Simulation summary

We ran mTASK on AlHgSeBr (No. 8) and found that its hole mass (harmonic mean over directions) is 1.307 m_e.

When CsMgAgS2 (Cmme) is calculated with HISS+SOC, the elastic Debye temperature is 165.4 K.

When Pt7AgGe2 (No. 8) is calculated with r2SCAN meta-GGA, the volume is 16 Å³ per atom.

We ran HSE06 hybrid DFT on Sn3S2Se (No. 123) (remark: doubtful: it includes the strain energy of another functional's geometry) and found that its energy of formation is -0.3 eV per atom.